According to band alignment (HSE06, as a correction to r²SCAN+rVV10), a (0001) slab of molybdenum ditelluride (MoTe2) in No. 194 (against: TiO2) has a ΔE_c vs rutile TiO2 (HSE06, most stable face) of 1.12 eV, a VBO relative to rutile TiO2 (HSE06, positive for a VBM below that of the rutile) of -3.40 eV and a min(CBO, VBO) with respect to rutile TiO2 (HSE06) of -3.40 eV.
At the band alignment (HSE06, as a correction to r²SCAN+rVV10) level, a (0001)-oriented Al2 Ga2 Ge3 Se4 Si1 surface in No. 160 (against: TiO2) shows a ΔE_c vs rutile TiO2 (HSE06, most stable face) of 1.07 eV, a VBO relative to rutile TiO2 (HSE06, positive for a VBM below that of the rutile) of -3.11 eV and a min(CBO, VBO) with respect to rutile TiO2 (HSE06) of -3.11 eV.